First-principles data

MoS2, sheet, +1% uniaxial strain in its plane, at right angles to a shortest lattice vector / non-SCC DFTB+LJ (tight binding) / strain energy E_s 1.321 meV per atom / uniaxial stress (tension positive) 1.350 N/m